DFT results

| formula | space group | system | functional | best power factor with electrons, as a mean over directions, by a model fitted to full matrix elements [μW/(cm K²)] |
|---|---|---|---|---|
| TeS2 | C2, monoclinic | carriers: electrons | a model fitted to full electron-phonon transport (PBEsol, on bands fitted to HSE06's, with spin-orbit coupling) | 3.4 |